First-principles data

crystal; space group; system; theory; calculated energy gap [eV]
Bi2Sb4STe8; Cm; sheet, 2 layers; HSE06+D3; 0.8
SnF₃; Fm3̄m, #225; -; Hartree-Fock; 10.8
AlRuTi₄N₂; P6̄m2, #187; (112̄0) surface plane, 7.3 Å film; HSE06 hybrid DFT; 0.0
Ni3Au2CuSn6; P-3m1; (10-10) surface, 10.6 Å film; r2SCAN meta-GGA; 0.0
CuRu₂NbTa₂; P4mm, #99; (110) surface plane, 4.3 Å film; DFT (PBEsol); 0.0
SnPb7S2Se4Te2; I4/mmm; -; DFT (PBEsol); 0.0
CuSr; R3̄m, #166; -; r²SCAN+SOC; 0.0
Al₂AuAgSc₂; P3, #143; -; HSE06 hybrid DFT; 0.0